Simulation summary

r2SCAN run on Ti4MnRh3(110) surface (P4/mmm), 4.2 Å thick film finished: N(E) within ~0.2 eV of EF = 0.777 states/eV per atom
optB88-vdW run on Fe2Pd6Cu (Fmmm) finished: magnetization M = 0.90 μB per atom
MS1 run on Ga7AlTe4Se4 (P3m1), Pb dopant on a Ga site (site 5 of 7), substitution level 1/21 (remark: doubtful: it includes the strain energy of another functional's geometry) finished: substitution energy = 1.59 eV
HSE06 run on In2AlP2As (P3m1), Cd dopant on an In site (site 1 of 4), substitution level 1/16 (remark: doubtful) finished: calculated largest Eg near the Fermi energy = 1.174 eV, total spin moment per cell = 0.000 μ_B, highest spin magnetic moment among all atomic sites = 0.000 μ_B
HSE06 run on Ni3AuO (Pm-3m), Cl dopant on an O site, substitution level 1/7 finished: substitution energy = 2.58 eV
PBEsol run on ScMnPb (P-62m) finished: calculated band gap = 0.00 eV
LDA (VWN) run on ZrSeHI (R3m) finished: hole effective mass (harmonic mean over directions) = 0.940 mₑ
r2SCAN+rVV10 run on TaCoTe2 (P21/c) finished: N(E) within ~0.4 eV of EF = 0.644 states/eV per atom
r2SCAN+D3(BJ)-ATM run on Sc3GaAl4N8 (Cm), Sr dopant on a Sc site (site 1 of 3), substitution level 1/6 finished: substitution energy = 5.14 eV
HSE06 run on Y2ZrO5 (C2/c), neutral antisite Zr on the Y sublattice, supercell of 32 atoms finished: calculated largest Eg near the Fermi energy = 5.517 eV, calculated HOMO-LUMO gap = 0.000 eV
N12 run on Sc4AuGa3 (Pmm2), neutral Sc interstitial, 32-atom cell, chemical potentials of the pure elements (remark: doubtful: it includes the strain energy of another functional's geometry) finished: defect formation energy = 2.35 eV
r2SCAN run on Sr3ScCrO6 (R-3c), Ba dopant on a Sr site, 8.33% Ba-doped (remark: not the ground state) finished: total spin moment per cell = 12 μ_B, highest spin magnetic moment among all atomic sites = 2.497 μ_B
r2SCAN+D3(BJ) run on PbMn2I6 (C2/m), neutral antisite Pb on the I sublattice (next to 1 Mn and 2 Pb), supercell of 36 atoms finished: total spin moment per cell = 39 μ_B, highest spin magnetic moment among all atomic sites = 4.647 μ_B
HSE06 run on Zr2TaMoC4 (P1) finished: N(E) within ~0.4 eV of EF = 0.284 states/eV per atom
PBEsol run on BaFe2Al9 (P6/mmm), neutral C interstitial, 24-atom cell finished: N(E) within ~0.4 eV of EF = 0.383 states/eV per atom
PBEsol run on Co3N (P6322), F substituting for N, 1 in 6 finished: substitution energy = 1.62 eV
WC run on Mg2Cd2HgTe5 (Imm2), (100) surface, 9.2 Å film finished: conduction band minimum below the vacuum level = 3.84 eV
BEEF-vdW run on ScPd2Zn3 (P6/mmm), Au substituting for Zn, 1 in 18 finished: N(E) within ~0.4 eV of EF = 0.550 states/eV per atom
r2SCAN+SOC run on Sr4YSe5 (I4/m), Hf dopant on a Sr site, substitution level 1/16 (remark: doubtful: it includes the strain energy of another functional's geometry) finished: substitution energy = 3.76 eV
HSE06 run on MgHg3STe3 (Pm) finished: calculated band gap = 0.34 eV
r2SCAN run on RhCu4Al5(110) surface (P4/m), 9.3 Å thick film finished: E_vac − EF = 4.26 eV
r2SCAN+D3(BJ) run on cinnabar-type mercury(II) selenide, C dopant on a Se site, substitution level 1/12 finished: substitution energy = 5.62 eV
PBEsol run on Sc5Co4Ga (P4/mmm), (110) surface, 8.8 Å film finished: E_vac − EF = 3.89 eV
PBEsol run on monoclinic tungstia (P2_1/c), Y dopant on a W site (site 2 of 2), substitution level 1/8 finished: total spin moment per cell = 3 μ_B, highest spin magnetic moment among all atomic sites = 0.397 μ_B
DD-RSH-CAM run on Li3VOF5 (P1), Cr substituting for V, 1 in 4 finished: calculated HOMO-LUMO gap = 7.901 eV, total spin moment per cell = 5 μ_B, highest spin magnetic moment among all atomic sites = 2.319 μ_B
MACE-MPA-0 (machine-learned potential) run on C15 TiCo2 (Fd-3m), Al substituting for Co, 1 in 16 finished: substitution energy = -0.61 eV
PBEsol run on Ti2Co3Ge (P6_3/mmc), As dopant on a Ge site, substitution level 1/6 finished: N(E) within ~0.4 eV of EF = 1.138 states/eV per atom
PET-OMat-S (machine-learned potential) run on ordered Cd0.75Zn0.25Te (I-42m) finished: G_Hill = 14.96 GPa, E_Hill = 39.47 GPa, elastic constant C11 = 48.33 GPa, elastic constant C12 = 30.24 GPa, elastic constant C13 = 30.31 GPa, elastic constant C33 = 48.23 GPa
PBEsol+SOC run on NiSiO3 (C2/c), (001) surface, 4.9 Å film (remark: doubtful: it includes the strain energy of another functional's geometry) finished: specific surface energy = 1.17 J/m²
r2SCAN run on La2InSi2 (P4/mbm), neutral Si monovacancy, 30-atom cell, chemical potentials of the pure elements finished: defect formation energy = 1.24 eV
r2SCAN run on Ti3Al7 (P-1) finished: N(E) within ~0.4 eV of EF = 0.437 states/eV per atom
HSE06 run on Hf4AlP (I422) finished: N(E) within ~0.2 eV of EF = 0.281 states/eV per atom